Simulation summary

## orthorhombic Nb3Mo (Immm, #71)
revTPSS results
density of states within about 0.2 eV of the Fermi energy: 0.986 states/eV per atom
average electron speed at the Fermi level: 4.656 10⁵ m/s

## monoclinic Ca2AlF8 (C2/m, #12), under +4.5% shear between [100] and [010]
r2SCAN meta-GGA results
wavenumber of the lowest-lying optical phonon at the Brillouin zone centre (negative if imaginary): 99.76 cm⁻¹

## HfZrO4 (I41/a)
WC results
remark: doubtful: it includes the strain energy of another functional's geometry
enthalpy of mixing ΔH_mix from the P42/nmc end members HfO2 and ZrO2: 0.556 meV atom⁻¹

## triclinic In2GaAlSb2As2 (P1, #1)
DFT (PBEsol) results
remark: doubtful: the gap is so narrow that the bands may be crossed or inverted
theoretical band-gap energy: 0.14 eV

## monoclinic ordered Hg0.25Zn0.75S (Cm, #8), under 2 GPa pressure
r2SCAN meta-GGA results
remark: without LO-TO splitting
highest optical phonon frequency at Γ: 345 cm⁻¹

## YZr3 (P-6m2)
DFT (PBEsol) results
wavenumber of the lowest-lying optical phonon at the Brillouin zone centre (negative if imaginary): 57.13 cm⁻¹
phonon contribution to the basal-plane electrical resistivity at 300 K: 66.69 μΩ-cm
phonon-limited electrical resistivity ρc at 300 K: 93.38 μΩ-cm
dimensionless electron–phonon coupling λel-ph: 0.602
electronic mean free path at T = 300 K: 2.902 nm

## monoclinic Ir2Hg5 (C2/m, #12)
DFT (PBEsol) results
E_f: 0.28 eV/atom

## tetragonal RbNaCdTe2 (I-4m2, #119)
DFT (PBEsol) results
c13: 10.08 GPa
c33: 30.19 GPa
c44: 4.98 GPa
Poisson's ratio (Voigt–Reuss–Hill average): 0.303
vL (polycrystal): 2.517 km s⁻¹
vt (polycrystal): 1.337 km s⁻¹

## rhombohedral Zn3MoO6 (R-3, #148)
r2SCAN+rVV10 results
E_f: -1.76 eV/atom

## wurtzite magnesium telluride, +1.5% biaxial strain in (0001), no Poisson relaxation
HSE12s results
remark: without LO-TO splitting
highest optical phonon frequency at Γ: 256 cm⁻¹

## tetragonal TaAuAl (P4/nmm, #129)
DFT (PBEsol) results
wavenumber of the lowest-lying optical phonon at the Brillouin zone centre (negative if imaginary): 66.83 cm⁻¹
phonon contribution to the basal-plane electrical resistivity at 300 K: 21.86 μΩ-cm
phonon-limited electrical resistivity ρc at 300 K: 61.40 μΩ-cm
dimensionless electron–phonon coupling λel-ph: 0.507
electronic mean free path at T = 300 K: 4.960 nm

## trigonal La3YS6 (P3m1, #156), ε_biax = -0.5% in the (11-20) plane
r2SCAN meta-GGA results
total (electronic + ionic) dielectric constant: 19.0

## tetragonal ordered In0.8Ga0.2P (I-4, #82)
optB86b-vdW results
theoretical Eg (direct): 0.700 eV
expt.: In0.8Ga0.2P (alloy, F-43m): band gap 1.54 eV (single crystal, 300 K, direct, absorption)

## rhombohedral HgBe4SSe4 (R3m, #160)
HSE06 hybrid DFT results
volume per atom: 18.5 Å³ per atom

## trigonal Ru2CoAl3 (P-3m1, #164)
HSE06 hybrid DFT results
remark: doubtful: it includes the strain energy of another functional's geometry
E_f: -0.74 eV/atom

## rocksalt strontium oxide (Fm-3m, #225), under 8 GPa pressure
HSE06@PBE results
theoretical Eg (direct): 4.995 eV
expt.: SrO (NaCl structure, Fm-3m) at ambient pressure: smallest direct gap 5.79 eV (2 K, at X)

## tetragonal CaOsO4 (I4_1/a, #88)
PBEsol+SOC results
highest spin moment of any atom: 0.965 μ_B
maximum absolute local orbital moment: 0.151 μ_B

## tetragonal Ag2CdZrTe4 (I-42m, #121)
TM results
E_f: -0.23 eV/atom

## tetragonal LaPdMnGe2 (I-4m2, #119), ε_biax = -1% in the (110) plane
r2SCAN meta-GGA results
length of lattice vector a: 4.281 angstrom
cell length c: 10.56 angstrom
volumetric mass density: 7.648 g cm⁻³
mean NN distance: 2.677 angstrom
distance from manganese to the closest atom in its first coordination shell: 2.547 angstrom
distance from Mn to its farthest first-shell neighbor: 2.547 angstrom

## monoclinic ordered MgTe0.75S0.25 (Cm, #8)
r2SCAN meta-GGA results
E_f: -1.17 eV/atom

## tetragonal Zr4PtCu (I422, #97)
DFT (PBEsol) results
density of states within about 0.2 eV of the Fermi energy: 1.062 states/eV per atom
G_Hill: 31.45 GPa
aggregate Young's modulus Y (VRH): 87.62 GPa
c11: 190.2 GPa
c12: 124.2 GPa
c13: 101.5 GPa

## cubic ScNbFe4 (F-43m, #216)
r2SCAN+rVV10 results
E_f: -0.11 eV/atom

## tetragonal Ga3B2As5 (I-4m2, #119)
HSE06 hybrid DFT results
theoretical band-gap energy: 0.97 eV

## tetragonal CuPt (P4/nmm, #129)
HSE06 hybrid DFT results
theoretical band-gap energy: 0.00 eV

## cubic PdMgSn (F-43m, #216)
PET-OMAD-S (machine-learned potential) results
K0: 81 GPa

## monoclinic AlGaSb2O8 (P2, #3), ε_biax = +1% in the (001) plane
r2SCAN meta-GGA results
distance from O to its farthest first-shell neighbor: 2.079 angstrom
strain perpendicular to the (001) plane: -0.684 %

## orthorhombic PdNiGeSi (Pmn2_1, #31)
DFT (PBEsol) results
K0: 161 GPa

## orthorhombic Ag2FeSiS4 (Fmm2, #42)
HSE06 hybrid DFT results
E_f: -0.58 eV/atom

## AlRuPdIn (F-43m)
r2SCAN meta-GGA results
remark: without LO-TO splitting
highest optical phonon frequency at Γ: 245 cm⁻¹

## monoclinic Cd2Sn3O8 (C2/m, #12), under 1.5 GPa pressure
HSE06 hybrid DFT results
theoretical band-gap energy: 2.99 eV

## monoclinic ordered BeBr1.5I0.5 (Cm, #8)
DFT-LDA results
directionally averaged hole effective mass (harmonic mean): 1.851 m₀

## monoclinic calcium pyrovanadate (C2/m, #12)
DFT (PBEsol) results
remark: doubtful
directionally averaged hole effective mass (harmonic mean): 3.832 m₀